First-principles data

When the reaction Zn* + 2 F* + 2 HNMe2(g) → Zn vacancy + Zn(NMe2)2(g) + 2 HF(g) at a top Zn atom (originally bonded to 5 F) on ZnF2(110) (1.65 nm² cell) is calculated with rev-vdW-DF2//r2SCAN+rVV10 (remark: r2SCAN+rVV10 missed its lab check on which materials etch), the overall reaction energy per removed atom is 4.24 eV.
When a free-standing (10-10) film of 6 cation layers cut from wurtzite (P63mc) ZnO (2×1 cell, with 1 × (O replaced by 2 F) on each face per 34 Å² cell) is calculated with r2SCAN+rVV10 (remark: not checked against measurements), the expansion (+) or contraction (−) of the 1–2 cation layer spacing relative to bulk (numbering starts at the outermost layer, both faces averaged) is 0.4 %, the expansion (+) or contraction (−) of the 2–3 cation layer spacing relative to bulk (numbering starts at the outermost layer, both faces averaged) is -0.1 % and the expansion (+) or contraction (−) of the 3–4 cation layer spacing relative to bulk (numbering starts at the outermost layer, both faces averaged) is 0.0 %.
We ran r2SCAN+rVV10//rev-vdW-DF2 on the MoO2Cl2 adsorbate on Mo(110) (remark: the same calculation in rev-vdW-DF2 missed its lab check) and found that its surface binding energy of the adsorbate, E_b (negative if bound) is -5.57 eV and its formation energy relative to Mo(s), HCl(g), H2O(g) and H2(g) is -5.89 eV.
We ran r²SCAN on the Ta interstitial (Ta_i) in 4H-SiC (space group #186) (total spin moment of 1 μB in the +2 charge state and 0 μB in the +1 charge state) (remark: other motions may carry the capture; such barriers missed their lab check, and real ones can be far lower) and found that its Marcus electron-capture barrier, q = +2 is 0.89 eV.
We ran rev-vdW-DF2 on the cyclic adsorbate cyclo[CCH(O)CHCH2CHCH] on an Ir(211) slab (remark: this method missed its lab check) and found that its formation energy w.r.t. H2O(g) + CH4(g) + H2(g) is 5.31 eV.
We ran one-shot HSE06 on r2SCAN+rVV10 orbitals and geometries on a free-standing (111) film of 3 cation layers cut from polar orthorhombic (Pca21) HfO2 (polar axis c, 1×2 cell, with 1 × (O²⁻ added on the positive face and O²⁻ taken off on the negative face) per 90 Å² cell) (remark: not checked against measurements; the k-mesh can miss a band edge) and found that its ionization energy at the positive polar face is 7.71 eV, its E_vac − E_VBM at the negative polar surface is 7.50 eV, its electron affinity (positive polarization face) is 2.02 eV, its electron affinity χ of the negatively poled surface is 1.81 eV and its calculated E_gap (counting any surface states) is 5.69 eV.
When one N2 molecule in organosilicate glass (SiCOH) with CH3/Si = 2/3 (Si27C18O45H54 model) (single-cell bottleneck, center-to-nearest-atom distance 1.8 Å in the pristine glass, closest approach 2.45 Å between N and H) is calculated with transition-state theory on r2SCAN+rVV10 (remark: not checked against measurements; the glass is a bond-switching model; the gas only turns or shifts at the saddle; the top is approximate, as no saddle converged; uncertain by an order of magnitude or more; a real film may be far more permeable), the log10 permeability coefficient (mol m⁻¹ s⁻¹ Pa⁻¹) for that cell at 25 °C, dilute gas is -17.6, the log10 permeability coefficient (mol m⁻¹ s⁻¹ Pa⁻¹) for that cell at 200 °C, dilute gas is -16.4 and the log10 permeability coefficient (mol m⁻¹ s⁻¹ Pa⁻¹) for that cell at 400 °C, dilute gas is -15.7.
We ran r2SCAN+rVV10 on a surface O atom (bonded to H and Si, and to Al of the adsorbate; level with the adsorbate-free surface's top heavy atom) beside the adsorbed product of the step O-AlMe(OiPr)* + H2O → O-Al(OH)(OiPr)* + CH4 (earlier: AlMe2(OiPr) monomer binds at O-H and loses Me as CH4) on α-cristobalite SiO2(101) surface with 4.9 single silanol groups per nm² (surface concentration Γ = 0.61 nm⁻²) (remark: the product may have lower forms) and found that its r(O-H) is 0.97 angstrom, its r(O-Si) is 1.68 angstrom and its O(surface)-Al(adsorbate) bond distance is 1.94 angstrom.
We ran PBEsol on rescaled r2SCAN geometries on cleavage fracture on (01-12) planes in AlN (space group #186) (wurtzite structure, a corrugated cut whose sides interlock by 0.61 Å, with N outermost on both sides) (remark: not checked against measurements; this cut was chosen for its relaxed work, and a flat one may break fewer bonds) and found that its ideal cleavage strength (rigid separation, estimated at the opening where the r2SCAN stress peaks) is 57.3 GPa.
When Zn22Hf (space group #227) is calculated with rev-vdW-DF2, the shortest hafnium-zinc distance is 2.993 angstrom and the closest Zn–Zn separation is 2.491 angstrom.
We ran r2SCAN+rVV10 on r2SCAN geometries on an extra Tl atom in amorphous Si3N4 (charge +2, Fermi level at mid-gap, mean over cells' lowest sites) (remark: not checked against measurements; a learned potential made the glass; charge or spin leaves the guest in some cells; the guest binds to a flaw of the glass in some cells; the glass settled further in some cells) and found that its heat of solution relative to bulk Tl is 3.21 eV and its solution energy relative to a free thallium atom is 0.85 eV.
When a Si atom (bonded to 3 C at 1.89 to 1.90 Å and 1 Si at 2.45 Å; 1.5 Å from the defect's centre; 0.7 Å into the 4H-SiC from the interface at the Si face (0001) of 4H-SiC) at an O vacancy (charge 0; 0.9 Å into the amorphous SiO2 from the interface at the Si face (0001) of 4H-SiC) in a stack of nitrided SiO2/4H-SiC (polar faces) is calculated with HSE06 ΔSCF (remark: atoms' shifts narrowly missed their lab check; one small model of the interface; the frozen core made Si's shifts 12% too large in test molecules), the E_B(Si 2p) − ⟨E_B⟩(Si 2p inside defect-free 4H-SiC) is -0.23 eV.
We ran r2SCAN-D4//PBE0-D3(BJ) on the gas-phase reaction AsMe2I → AsMe2 + I and found that its bond strength as the dissociation enthalpy at T = 298 K is 217.9 kJ/mol.
We ran scalar-relativistic PBE0 on a pair of neutral Br and Sr atoms in vacuum (lowest-lying state found, central collision (b = 0), energy in the centre-of-mass frame) (remark: not checked against measurements) and found that its turning-point distance for a collision energy of 1000 eV is 0.624 angstrom and its turning-point distance for a collision energy of 3000 eV is 0.4418 angstrom.
When Vac_Ti-mediated Nb_Ti diffusion in C54 TiSi2 (path: the lowest for long-range travel) is calculated with GGA-PBEsol (remark: not checked against measurements), the migration energy is 4.79 eV.
When the reaction Al(OCH3)2* + F* → Al vacancy + AlF(OCH3)2(g) at a top Al atom (originally bonded to 3 F and 3 O) on F-terminated α-Al2O3(0001) (10.2 F/nm²) (reconstructed surface, 1.37 nm² cell) is calculated with RPBE//r2SCAN+rVV10 (remark: not checked against measurements; the starting site has a lower form; the surface has many rebuilt forms, and lower ones may exist), the energy required for desorption of the etch product is 3.84 eV.